DFT results

- A15 PdV3, Si_V, 1/24 substitution: r²SCAN+SOC (remark: doubtful: it includes the strain energy of another functional's geometry) substitutional energy -0.88 eV
- Li3ClI2 in Imm2, #44, Se_I, 1/10 substitution: PBEsol net spin magnetization integrated over the cell 1 Bohr magnetons, largest local spin magnetic moment μ_spin 0.461 Bohr magnetons
- TiGeO4 in P2_1/c, #14, (0 0 1) surface, film 9.8 angstroms in thickness: AM05 EA 4.63 eV
- ordered MgS0.75Te0.25 in P-4m2, #115: r²SCAN50 strong optical absorption onset E_onset at 10 μm⁻¹ 6.843 eV, reflectivity at 589 nm 9.765 %, index of refraction at 589 nm 1.909, extinction coefficient κ (λ = 589 nm) 0.000, index of refraction at 193 nm 2.474, extinction coefficient κ (λ = 193 nm) 0.078
- Al3PtRu4Ti2 in R3m, #160, (11-20) surface, film 4.3 angstroms in thickness: PBEsol density of states within about 0.2 eV of the Fermi energy 0.840 states/eV per atom
- AlGa3Ir4Ca2 in P-4m2, #115, V_Ca^{0}, pure-element reservoirs, 30-atom supercell: HSE06 (remark: doubtful: it includes the strain energy of another functional's geometry) ΔE_f 4.24 eV
- Bi4SiGeO10 in Cm, #8: SCAN (remark: doubtful) electron effective mass m* 0.58 m0
- AlGdO3 perovskite in Pnma, #62, (1 0 0) surface, film 8.0 angstroms in thickness: r2SCAN largest local spin magnetic moment μ_spin 6.926 Bohr magnetons
- orthorhombic BeSiN2 in Pna21, Ga substituting for Be, 1 in 8: GW (G0W0 from HSE06) calculated widest DOS gap near the Fermi level E_F 3.865 eV, calculated gap between the highest occupied and lowest unoccupied levels 1.847 eV
- DyLiSe2 in R-3m, #166, V_Li^{0}, 28-atom simulation cell: PBEsol average outward displacement of the defect's nearest neighbors 0.054 angstrom, maximum atomic displacement in the host lattice 0.055 angstrom
- Ni3Rh, slab cut parallel to the (100) plane, ~8 Å thick ({0001} of the parent hexagonal lattice), outermost Ni replaced by Co: HSE06 magnetic moment per atom 1.40 μ_B/atom
- AcOH in R-3m, (10-10) surface, 7.2 Å film: BEEF-vdW EA 2.55 eV
- Au8AgZn5 in I-4, Mg substituting for Zn (site 1 of 2), 1 in 10: r²SCAN+SOC density of states within about 0.4 eV of the Fermi energy 0.271 states/eV per atom
- K3Ni2F7 in I4/mmm, neutral F vacancy (site 2 of 3), 24-atom cell: HSE06 (remark: not the ground state) calculated widest DOS gap near the Fermi level E_F 1.802 eV, calculated gap between the highest occupied and lowest unoccupied levels 1.802 eV, net spin magnetization integrated over the cell 7 Bohr magnetons, largest local spin magnetic moment μ_spin 1.812 Bohr magnetons
- IrCu in P4/nmm, (110) surface, 7.7 Å film: r2SCAN density of states within about 0.2 eV of the Fermi energy 1.045 states/eV per atom
- Zn2Pt7Sr3 in C2/m, #12, In_Zn, 1/6 substitution: PET-OMat-S (machine-learned potential) substitutional energy 0.44 eV
- InLaPo2 in Amm2, #38, Tl_In, 1/6 substitution: r²SCAN+rVV10+SOC calculated gap between the highest occupied and lowest unoccupied levels 0.171 eV
- Y3TaPd12 in P4/mmm, neutral Y-on-Pd antisite (site 4 of 5), 32-atom cell, from the pure elements: r2SCAN ΔE_f 1.52 eV
- ordered Cd0.75Hg0.25Se in Pm, #6, Ga_Cd (site 1 of 3), 1/12 substitution: HSE06 calculated widest DOS gap near the Fermi level E_F 0.866 eV, calculated gap between the highest occupied and lowest unoccupied levels 0.000 eV
- AgLaOSe in P4/nmm, #129: r2SCAN electron effective mass m* 0.29 m0
- YAl2InN4 in C2/m: LDA (remark: doubtful) m_h* (harmonic average over directions) 0.976 m0
- LiBa2RuO6 in Fm-3m: PBEsol+DMFT largest lasting magnetic moment of any d shell in the paramagnetic regime 0.464 Bohr magnetons, largest instantaneous d-shell moment m_inst 1.745 Bohr magnetons
- Pt2LuSi2 in P4/nmm, #129, V_Pt^{0} (5-fold site), 30-atom simulation cell: GAM density of states within about 0.4 eV of the Fermi energy 0.471 states/eV per atom
- KScRu2O6 in Imm2: PBEsol (remark: doubtful) frequency of the lowest Γ-point optical mode (negative values denote imaginary frequencies) 94.93 cm^-1
- La2Mg5Ca in I4/mmm, #139, (1 0 0) surface, film 12.4 angstroms in thickness: HSE12 (remark: doubtful: it includes the strain energy of another functional's geometry) surface energy γ 0.73 J/m2
- ordered GaP0.5As0.5 in P1, #1, Al_Ga (site 3 of 4), +2% biaxial strain in the (010) plane (cubic {110}), 1 in 16 substituted: PET-MAD-S 1.6 (machine-learned potential) substitutional energy -0.39 eV
- CdAt2, neutral At-on-Cd antisite in a sheet, 36-atom cell, At-rich: PBEsol ΔE_f 0.96 eV
- NiMo3 in Pm-3n, #223, Ta_Mo, 1/24 substitution: r2SCAN density of states within about 0.4 eV of the Fermi energy 1.066 states/eV per atom
- CuPdCa3 in P2_1/m, #11, (0 1 0) surface, film 6.3 angstroms in thickness: optB88-vdW E_vac − E_F 1.86 eV
- Nb5W2 in I4/mmm, (100) surface, 4.8 Å film: HISS density of states within about 0.2 eV of the Fermi energy 0.587 states/eV per atom
- UNi4Zn in F-43m, Lu substituting for U, 1 in 4: PBEsol substitutional energy -1.18 eV
- CdPb3S4 in Imm2, #44: MS0 calculated widest DOS gap near the Fermi level E_F 1.125 eV, calculated gap between the highest occupied and lowest unoccupied levels 1.125 eV